Simulation summary

crystal  space group  method  remark  electron effective mass [m_0]
ordered Ba<sub>0.5</sub>Sr<sub>0.5</sub>ScTe<sub>3</sub>  #8  optB88-vdW  doubtful  0.84
HgKRbTe  #216  DFT (r2SCAN)  -  0.39